First-principles data

r2SCAN gives CuV2O6 (space group P-1) (-1% uniaxial strain along [001]) a net magnetic moment μ of 0.1 Bohr magnetons per atom.
MN15-L predicts that cubic RbMnC3N3 (space group Fm-3m) has a net magnetic moment μ of 0.1 Bohr magnetons per atom.
vdW-DF-cx gives tetragonal Ni5Au (space group P4/mmm) a net magnetic moment μ of 0.5 Bohr magnetons per atom.
PBEsol+U predicts that tetragonal Sr2Mn2OSe2F2 (space group I4/mmm) ((101)-layered antiferromagnetic order) has a net magnetic moment μ of 0.0 Bohr magnetons per atom.